Computed values

- a free-standing (110) film of 6 cation layers cut from tetragonal (P42/nmc) ZrO2, indexed on a 3.6 × 3.6 × 5.2 Å cell, with 2 NH3 taken up on each face per 26 Å² cell: r2SCAN+rVV10 (remark: not checked against measurements; it may have no barrier to the lower form; only metastable) spacing between cation layers 1 and 2 (counted from the surface, mean of both faces) 2.452 Å, spacing between cation layers 2 and 3 (counted from the surface, mean of both faces) 2.585 Å, spacing between cation layers 3 and 4 (counted from the surface, mean of both faces) 2.532 Å
- vacuum-separated Hf0.5Zr0.5O2 (101) slab containing 8 cation planes and constructed from the non-centrosymmetric orthorhombic structure (space group Pca2_1), [001] polar axis, alternating Hf/Zr cation planes, OH⁻ adsorption on the positive face and H⁺ adsorption on the negative face, 3 of each per 74 Å² (1×2) cell: r2SCAN+rVV10 (remark: not checked against measurements) spacing between cation layers 1 and 2 (counted from the polarization's positive face) 1.618 Å, spacing between cation layers 2 and 3 (counted from the polarization's positive face) 1.848 Å, spacing between cation layers 3 and 4 (counted from the polarization's positive face) 1.781 Å, spacing between cation layers 4 and 5 (counted from the polarization's positive face) 1.834 Å, spacing between cation layers 5 and 6 (counted from the polarization's positive face) 1.774 Å, spacing between cation layers 6 and 7 (counted from the polarization's positive face) 1.880 Å
- isolated slab with 2 metal-atom layers built from bulk Fm-3m HfO2 in the (100) orientation, clean slab with symmetry constraints: r2SCAN+rVV10 (remark: not checked against measurements; keeps its phase only while its symmetry is held) spacing between cation layers 1 and 2 (counted from the surface, mean of both faces) 2.525 Å